Computed values

amorphous InGaZnO4 with a low mass density of 5.53 g cm⁻³, O atom (bonded to 2 In and 1 Ga; 3.32 Å from the defect) at an O vacancy holding one H (charge -1; as H on metal; the missing O was bonded to 2 In and 1 Ga; nearest metals Ga at 2.0 Å, In at 2.6 Å, In at 2.9 Å, Ga at 2.9 Å and Zn at 3.3 Å)
functional: HSE06 on r2SCAN geometries
remark: such values missed their lab check; a learned potential made the glass; metals trap two of the electrons, and in HSE06 such forms are almost never as stable as charge +1
¹⁷O quadrupolar coupling constant C_Q: 5.55 MHz